DFT results

compound & space group & functional & calculated density [g/cm^3] & energy of cohesion [eV per atom] \\
\hline
palmierite-type Ba3Nb2O8 & R-3m & DFT-r2SCAN & 5.32 & 6.37 \\